DFT results

- MgCoIrSn (F-43m), -1.5% biaxial strain in the (110) plane: vdW-DF-cx DOS within ~0.2 eV of EF 0.535 states/eV per atom, average vF 3.315 10⁵ m/s, spin polarisation in the vicinity of the Fermi level 20.94 %, max. atomic spin moment ms 0.187 μB